First-principles data

BrF3O4Sb4 (space group No. 11)
functional: r2SCAN+rVV10
ρ_calc: 5.18 g/cm^3
energy relative to the most stable decomposition products: 15 meV per atom
E_coh per atom: 3.96 eV/atom

F4N4Y5Zr (space group No. 166)
functional: r2SCAN+D4
ρ_calc: 5.78 g/cm^3
energy relative to the most stable decomposition products: 63 meV per atom
electronic DOS g(EF): 0.18 per eV per atom

Ge3Te2Cl6 (space group P-3)
functional: r2SCAN+rVV10
ρ_calc: 3.28 g/cm^3
energy relative to the most stable decomposition products: 64 meV per atom
E_coh per atom: 3.02 eV/atom
electronic DOS g(EF): 0.13 per eV per atom

Zr8Re (space group R-3), no spin
functional: r²SCAN
ρ_calc: 7.60 g/cm^3
E_coh per atom: 5.93 eV/atom
electronic DOS g(EF): 1.19 per eV per atom

Ge2Mn5O20Ti3 (space group No. 10)
functional: r2SCAN+U
ρ_calc: 5.07 g/cm^3
energy relative to the most stable decomposition products: 9 meV per atom

Al2Fe2Mn2Si5 (space group No. 116)
functional: r²SCAN
ρ_calc: 5.22 g/cm^3
energy relative to the most stable decomposition products: 92 meV per atom
E_coh per atom: 4.43 eV/atom

Ti7Ta3C8 (space group Pm)
functional: GGA-PBEsol
ρ_calc: 8.11 g/cm^3
energy relative to the most stable decomposition products: 35 meV per atom
electronic DOS g(EF): 0.245 per eV per atom

F6Li3Tl (space group No. 33)
functional: r2SCAN+rVV10
ρ_calc: 5.20 g/cm^3
E_coh per atom: 3.97 eV/atom

Ca4Tm9O8H4F15 (space group P63mc)
functional: r²SCAN
ρ_calc: 7.10 g/cm^3
energy relative to the most stable decomposition products: 16 meV per atom

B2LaPtRh2 (space group No. 65)
functional: r²SCAN
ρ_calc: 11.12 g/cm^3
E_coh per atom: 6.20 eV/atom
electronic DOS g(EF): 0.247 per eV per atom

ScZr2B2N2 (space group R-3m)
functional: optB86b-vdW
ρ_calc: 5.95 g/cm^3
energy relative to the most stable decomposition products: 29 meV per atom
electronic DOS g(EF): 0.16 per eV per atom

Li2CdGeS4 (space group I-42m)
functional: r²SCAN
ρ_calc: 3.21 g/cm^3
energy relative to the most stable decomposition products: 8 meV per atom
E_coh per atom: 3.49 eV/atom